Relaxed structures from a DFT study of Mg on Al's site next to Zr on Al's site in AlN (P63mc)

They can include metastable forms, forms that only their symmetry keeps from distorting, and reference structures, such as a clean host or a free molecule. Many lattices were held, and may come from another functional. Learned potentials proposed many of the starting structures, and made any amorphous part.

A supercell with the defect (78 Al, 1 Mg, 80 N and 1 Zr atoms), relaxed in r2SCAN:
160
Lattice="-12.4285 0 0 6.2142 -5.3817 9.9579 -1.5536 13.4542 0" pbc="T T T"
Al -6.22 1.795 0
Al -10.871 4.481 0
Al -7.757 4.494 0.005
Al -4.669 4.482 0
Al -1.561 4.491 0
Al -9.314 7.162 0.005
Al -6.214 7.177 0.002
N -1.711 -0.797 1.843
N -1.548 9.672 1.84
N -7.74 -0.892 1.898
N -4.691 -0.886 1.896
N -9.296 1.827 1.903
N -6.218 1.801 1.899
N -3.135 1.828 1.895
N -0.004 1.795 1.904
N -10.868 4.474 1.903
N -7.759 4.499 1.906
N -4.675 4.485 1.901
N -1.558 4.478 1.899
N -3.125 7.131 1.898
N 0.017 7.129 1.897
N -9.316 7.167 1.907
N -6.214 7.18 1.902
N -10.874 9.858 1.905
N -7.766 9.865 1.903
N -4.653 9.872 1.9
N -10.744 -0.82 1.978
Zr -1.56 11.653 2.373
Al -7.764 0.899 2.486
Al -4.672 0.907 2.487
Al -10.841 0.959 2.501
Al -1.591 0.966 2.489
Al -9.305 3.603 2.496
Al -6.22 3.588 2.495
Al -3.121 3.606 2.49
Al 0 3.593 2.488
Al -10.86 6.258 2.495
Al -7.761 6.284 2.503
Al -4.68 6.265 2.5
Al -1.553 6.263 2.487
Al -3.139 8.901 2.486
Al 0.04 8.899 2.487
Al -9.315 8.96 2.491
Al -6.217 8.966 2.494
Al -10.81 11.656 2.501
Al -7.77 11.66 2.492
Al -4.729 11.668 2.49
N -9.305 -1.801 4.402
N -6.21 -1.794 4.389
N -3.109 -1.79 4.382
N -7.767 0.895 4.389
N -4.66 0.898 4.388
N -1.557 0.902 4.386
N 1.556 0.916 4.402
N -9.315 3.595 4.398
N -6.218 3.587 4.394
N -3.108 3.591 4.387
N -0.002 3.591 4.388
N -7.762 6.282 4.404
N -4.669 6.279 4.4
N -1.553 6.277 4.384
N 1.559 6.277 4.396
N -9.32 8.964 4.391
N -6.211 8.966 4.395
N -3.106 8.965 4.377
N 0 8.965 4.384
N -0.007 -1.799 4.463
Al -7.758 -0.896 4.987
Al -4.665 -0.894 4.985
Al -1.58 -0.879 5.009
Al 1.581 -0.88 4.987
Al -9.313 1.801 4.984
Al -6.215 1.792 4.979
Al -3.114 1.801 4.983
Al -0.001 1.802 4.985
Al -7.764 4.49 4.995
Al -4.663 4.481 4.98
Al -1.556 4.485 4.981
Al 1.554 4.482 4.981
Al -9.316 7.173 4.993
Al -6.216 7.176 5.016
Al -3.108 7.168 4.979
Al 0 7.167 4.979
Al -1.555 9.833 5.009
Al -7.768 9.868 4.977
Al -4.658 9.867 4.978
Al 1.558 9.861 4.983
N -6.221 -3.578 6.863
N -3.093 -3.579 6.863
N 0 -3.595 6.89
N 3.101 -3.587 6.878
N -7.767 -0.895 6.882
N -4.658 -0.9 6.879
N -1.556 -0.89 6.888
N 1.556 -0.895 6.879
N -6.213 1.784 6.876
N -3.106 1.79 6.878
N -0.003 1.795 6.88
N 3.108 1.788 6.878
N -7.768 4.481 6.898
N -4.656 4.47 6.865
N -1.555 4.484 6.878
N 1.549 4.481 6.876
N -9.324 7.176 6.895
N -6.218 7.175 6.928
N -3.098 7.18 6.863
N -0.004 7.177 6.871
Al -6.215 -1.791 7.474
Al -3.106 -1.793 7.48
Al 0.001 -1.794 7.466
Al 3.108 -1.792 7.468
Al -7.767 0.896 7.471
Al -4.657 0.893 7.471
Al -1.554 0.902 7.479
Al 1.551 0.897 7.468
Al -6.203 3.579 7.461
Al -3.106 3.583 7.475
Al -0.004 3.588 7.472
Al 3.097 3.577 7.462
Al -7.781 6.27 7.524
Al -4.635 6.261 7.477
Al -1.556 6.278 7.47
Al 1.541 6.274 7.46
Al -6.212 9.002 7.477
Al -3.113 8.964 7.476
Al 0.001 8.965 7.475
Al 3.109 8.981 7.46
N -4.657 -4.326 9.325
N -4.53 6.199 9.324
N -1.554 -4.485 9.372
N 1.552 -4.481 9.371
N 4.653 -4.458 9.354
N -6.228 -1.764 9.371
N -3.088 -1.764 9.371
N 0 -1.795 9.365
N 3.1 -1.784 9.366
N -4.653 0.891 9.368
N -1.544 0.899 9.372
N 1.542 0.887 9.365
N 4.656 0.9 9.37
N 3.075 3.548 9.355
N -6.197 3.565 9.355
N -3.09 3.557 9.372
N -0.001 3.585 9.37
N 4.547 6.21 9.435
N -1.534 6.275 9.363
N 1.513 6.273 9.352
Al -6.209 -3.563 9.947
Al 4.646 4.41 9.892
Al -4.638 4.474 9.946
Al 1.548 4.483 9.947
Mg -6.159 7.209 9.867
Al -3.092 7.161 9.949
Al 3.041 7.199 9.893
Al -3.105 -3.559 9.953
Al 3.098 -3.573 9.953
Al -6.206 1.777 9.953
Al 3.092 1.769 9.955
Al -1.554 4.483 9.955
Al -0.014 7.18 9.955
